DFT results

formula & symmetry & functional & remark & formation energy per atom [eV/atom] \\
\hline
SnInS₃ & P3̄1m & HSE06+D3(BJ) & - & -0.55 \\
ZrHfCa₂Ge₂O₁₀ & P1̄ & LAK & doubtful: it includes the strain energy of another functional's geometry & -3.07 \\
W₂HfC₂ & Immm & PBEsol & - & -0.35 \\
W₅HfTa₂ & P4̄m2 & HSE06 & - & 0.03 \\
TiTa₅CN₅ & P3m1 & BEEF-vdW & - & -0.99 \\
CuAgSi & F4̄3m & SevenNet-l3i5 (machine-learned potential) & - & 0.20 \\
SnZnSc₂O₆ & R3 & PBEsol & - & -2.60 \\
ScInN2 & P4/nmm & MACE-MPA-0+D3(BJ) (machine-learned potential) & - & -0.96 \\